r²SCAN run on Ag2AuBa6O (P2_1/c) finished: calculated band gap = 0.00 eV
r²SCAN run on InIr3La6 (P2_1/m) finished: mean atomic volume = 30.9 Å³/atom
r2SCAN+rVV10 run on Pm2S6Tl2U (C2/m) finished: spacing between the uppermost valence band and the next one of like spin = 0.00 eV
HSE06 run on Sr5Ca3Mn4Fe4O24 (Cm) finished: calculated band gap in one spin channel = 2.17 eV
r2SCAN+rVV10 run on CuIrTe4 (C2/m) finished: Cu 3d PDOS at EF (states/eV/Cu atom) = 0.13, Ir 5d PDOS at EF (states/eV/Ir atom) = 0.26, Te 5s PDOS at EF (states/eV/Te atom) = 0.019, Te 5p PDOS at EF (states/eV/Te atom) = 0.42
r²SCAN run on Al2FeTi (F-43m) finished: L* (CIELAB colour) = 77, CIELAB a* = 2, CIE b* = 3, colour coordinate C* (CIELAB) = 3
HSE06 run on O6RaSnSrZr (F-43m) finished: calculated band gap = 5.79 eV
r²SCAN run on GePt5Sb (P4/mmm) finished: L* (CIELAB colour) = 82, CIELAB a* = 0.00, CIE b* = -2, colour coordinate C* (CIELAB) = 2
r2SCAN+rVV10 run on C13H9FO3 (P-1) finished: effective mass of holes at an angle of 6° to [11−1] = 2.7 m_0, mh* (15° from a) = 9.1 m_0, effective mass of holes at an angle of 24° to [111] = 30 m_0
r²SCAN run on YNiSb (P63/mmc) finished: Y 4d PDOS per atom integrated over occupied states = 2.1, centre of gravity of the occupied Y 4d states with respect to the Fermi energy = -2.68 eV, Ni 3d PDOS per atom integrated over occupied states = 9.0, centre of gravity of the occupied Ni 3d states with respect to the Fermi energy = -1.71 eV, Sb 5s PDOS per atom integrated over occupied states = 1.5, centre of gravity of the occupied Sb 5s states with respect to the Fermi energy = -10.30 eV
r2SCAN+rVV10 run on GaTeSe2 (P1) finished: average volume of gallium atoms by Bader partitioning = 14.7 Å^3, average volume of tellurium atoms by Bader partitioning = 36.7 Å^3, average volume of selenium atoms by Bader partitioning = 33.6 Å^3
r²SCAN run on AsBa2O6Sc (Fm-3m) finished: C11 = 278 GPa, C12 = 104 GPa, C44 = 122 GPa
r2SCAN+rVV10 run on In2La5Te2 (Cmce) finished: La 5d PDOS at EF (states/eV/La atom) = 1.02, La 4f PDOS at EF (states/eV/La atom) = 0.084, In 5s PDOS at EF (states/eV/In atom) = 0.010, In 5p PDOS at EF (states/eV/In atom) = 0.20, Te 5s PDOS at EF (states/eV/Te atom) = 0.008, Te 5p PDOS at EF (states/eV/Te atom) = 0.055
r²SCAN run on Bi2NdNi2 (P4/nmm) finished: spectral reflectance R(λ) at 450 nm = 42 %, spectral reflectance R(λ) at 550 nm = 52 %, spectral reflectance R(λ) at 633 nm = 54 %, spectral reflectance R(λ) at 650 nm = 55 %
r²SCAN run on FeNi2W (I-4m2) finished: W 5d PDOS per atom integrated over occupied states = 5.1, centre of gravity of the occupied W 5d states with respect to the Fermi energy = -3.27 eV, Fe 3d PDOS per atom integrated over occupied states = 6.8, centre of gravity of the occupied Fe 3d states with respect to the Fermi energy = -2.36 eV, Ni 3d PDOS per atom integrated over occupied states = 8.8, centre of gravity of the occupied Ni 3d states with respect to the Fermi energy = -2.29 eV
r²SCAN run on CrMo3V6 (P2_1/m) finished: Cr-site Vzz = 0.35 ×10²¹ V/m², EFG asymmetry parameter η at the Cr site = 0.06, magnitude of the Cr quadrupole coupling constant = 1.27 MHz, highest NQR transition frequency for Cr = 0.635 MHz
HSE06 run on BFMn2O3 (Pnma) finished: maximum absolute local magnetic moment on Mn (atomic-sphere integration) = 4.24 μB
r2SCAN+rVV10 run on C15H12N2O6 (P-1) finished: N 2p PDOS per atom integrated over occupied states = 2.7, mean energy of the filled nitrogen 2p states measured from the valence band edge = -6.25 eV
r²SCAN run on Zn2Ga2Sn (I4/mmm) finished: plasma frequency = 8.81 eV, vF,rms = 12.6 ×10⁵ m/s, product of resistivity and mean free path = 8.51 ×10⁻¹⁶ Ω m², minimum plasma frequency = 6.87 eV, maximum plasma frequency = 9.63 eV, product of resistivity and electron mean free path along the most favourable axis = 7.32 ×10⁻¹⁶ Ω m²
r2SCAN+rVV10 run on Cl6In3Y (P2_1/c) finished: distance between the nearest yttrium and chlorine atoms = 2.63 Å, distance between the nearest indium and chlorine atoms = 3.01 Å
r2SCAN shifted to the HSE06 gap run on VCoGe (F-43m) finished: α_dir(589 nm) = 0.00 per μm, ideal solar conversion efficiency of a 0.5 micron thick PV cell without phonon-assisted absorption = 14.1 %
r²SCAN run on MgSnSr2 (Fm-3m) finished: bare intraband plasma frequency ħω_p = 2.32 eV, energy of the lowest plasmon mode = 10.69 eV, solar absorptivity of the opaque material = 42 %, VLT (10 nm film) = 24 %, absorptive part ε2 of the interband dielectric function averaged from 800 to 2500 nm = 25
r²SCAN run on Ca4Ge3Pd (Pmm2) finished: Pd-site Vzz = -5.66 ×10²¹ V/m², EFG asymmetry parameter η at the Pd site = 0.42, magnitude of the Pd quadrupole coupling constant = 90.3 MHz, highest NQR transition frequency for Pd = 26.2 MHz
r²SCAN run on bct B4ErRh4 finished: absorption cross section per particle volume (C_abs/V) for a small sphere immersed in water, 400 to 700 nm = 14 μm²/μm³, absorption cross section per particle volume (C_abs/V) for a small sphere immersed in water, 700 to 1350 nm = 5.6 μm²/μm³
r2SCAN+rVV10 shifted to the HSE06 gap run on CrS3Sb (P2_1/m) finished: long-wavelength index of refraction = 3.39, high-frequency dielectric constant ε∞ = 11.5, 589 nm refractive index = 3.67, long-wavelength birefringence = 0.524, Δn at 589 nm = 0.131, lowest photon energy with direct absorption coefficient α_dir ≥ 1 μm⁻¹ = 1.15 eV
r²SCAN run on SnZn11 (I4_1/amd) finished: bare intraband plasma frequency ħω_p = 5.19 eV, lowest unscreened intraband plasma energy over electric-field directions = 5.02 eV, energy of the lowest plasmon mode = 12.60 eV, quasi-static Q_LSPR (−ε1/ε2) at 633 nm = 1.1, solar absorptivity of the opaque material = 18 %, VLT (10 nm film) = 8 %
HSE06 run on CuMg4O5 (I4/mmm) finished: calculated smallest valence-to-conduction band separation at the same k-point = 2.02 eV
r²SCAN run on CaNi4Ga8 (I4/mmm) finished: mean atomic volume = 14.2 Å³/atom
HSE06 run on Sr8Ge3N4 (Cc) finished: calculated smallest valence-to-conduction band separation at the same k-point = 0.82 eV, bandgap calculated with spin–orbit coupling (SOC) = 0.82 eV
r2SCAN+rVV10 shifted to the HSE06 gap run on Cs3Er3S8U (R-3m) finished: long-wavelength index of refraction = 2.06, high-frequency dielectric constant ε∞ = 4.26, 589 nm refractive index = 2.14, long-wavelength birefringence = 0.101, Δn at 589 nm = 0.133, lowest photon energy with direct absorption coefficient α_dir ≥ 1 μm⁻¹ = 2.64 eV
r2SCAN+rVV10 run on C11H11CaNO7 (P-1) finished: heat of formation = -0.70 eV/atom
r²SCAN run on Ba2MgPt2In3 (Cm) finished: density of states at the Fermi level = 0.43 per eV per atom